| crystal | symmetry | functional | mean absorption of a small sphere in water from 700 to 1350 nm [μm² per μm³] | mean absorption of a small sphere in water from 400 to 700 nm [μm² per μm³] |
|---|---|---|---|---|
| GaNb3N4 | Pm-3m | r2SCAN | 1.24 | 37.5 |